Calculated properties

Formula; Space group; System; Functional; Average transverse strain [%]
Mn3 P1; I4̄; -1.6% uniaxial strain along [001]; DFT-PBEsol; 0.479
S6 Se4 Sn3 V2; P3m1; +1% uniaxial strain along [11-20]; r2SCAN+D3(BJ); -0.393
AlB2-type HfB₂; -; +1% uniaxial strain along [0001]; DFT-r2SCAN; -0.168
Co5Pd4Ni; P3m1; -1% uniaxial strain along [1-100]; DFT-PBEsol; 0.307
Ag1 As2 Au1 Eu2; P6̄m2; +1% uniaxial strain along [1-100]; DFT-PBEsol; -0.388
Ag1 Cu4 Ir1; P3m1; +3% uniaxial strain along [11-20]; DFT-r2SCAN; -1.118
Al1 Pt1 Zr1; P6̄2m; -3% uniaxial strain along [1-100]; DFT-r2SCAN; 1.201
N1 Y5; R3̄m; -1.5% uniaxial strain along [1-100]; DFT-r2SCAN; 0.361
Pt1 Se2 Te2 Ti1; P3m1; +1.5% uniaxial strain along [1-100]; r2SCAN+D3(BJ); -0.658
Br2 I1 Rb1; R3̄m; +1.2% uniaxial strain along [0001]; DFT-HSE06; -0.622
alpha-Al₄SiC₄; -; +1% uniaxial strain along [0001]; DFT-HSE06; -0.102
Fe2 Pt7; P3̄1m; +1% uniaxial strain along [0001]; DFT-PBEsol; -0.298
Co2 Mo3 Ni1 Si3; P3m1; -2% uniaxial strain along [1-100]; DFT-r2SCAN; 0.826
ZrTaS2Te2; P3m1; -2.4% uniaxial strain along [1-100]; r2SCAN+D3(BJ); 0.538
hcp Fe; P6₃/mmc; +1% uniaxial strain along [1-100]; DFT-r2SCAN; -0.218
Cr1 Pt7; I4/mmm; -3% uniaxial strain along [001]; DFT-r2SCAN; 1.219